a free-standing (011) film of 8 cation layers cut from polar orthorhombic (Pca21) Hf0.5Zr0.5O2, polar axis c, Hf and Zr in alternate planes, with 1 NH3 taken up on each face per 37 Å² cell by r²SCAN+rVV10 (remark: not checked against measurements; it may have no barrier to the lower form; only metastable) => interlayer spacing between cation layers 7 and 8 (numbered from the positively polarized surface) 1.576 Å